DFT results

When 2H-MoS2 (P63/mmc) with N on 1.56% of the S sites (5.8×10²⁰ cm⁻³) (bulk layered crystal, periodic array of neutral dopants, at the undoped r2SCAN+rVV10 lattice, no spin-orbit coupling) is calculated with r2SCAN on r2SCAN+rVV10 geometries (remark: not checked against measurements), the Fermi level below the valence band edge (undoped host with as many holes in rigid bands) is 0.321 eV and the density of states at the Fermi level (undoped host with as many holes in rigid bands) is 2.9e+21 per eV per cm³. When IrCl3* dissociation to IrCl2* + Cl* on Zn/Ir(111) with 15.5 Zn atoms/nm² (1.03 nm² cell) is calculated with harmonic transition-state theory on r2SCAN+rVV10//rev-vdW-DF2 (remark: the same calculation in rev-vdW-DF2 missed its lab check on clean surfaces' barriers; it may split as it lands; may be too fast, as any rise to the separated fragments isn't counted), the log10 of the forward rate constant in s⁻¹ (200 °C) is 11.5, the log10 of the forward rate constant in s⁻¹ (300 °C) is 11.7 and the log10 of the forward rate constant in s⁻¹ (400 °C) is 11.8.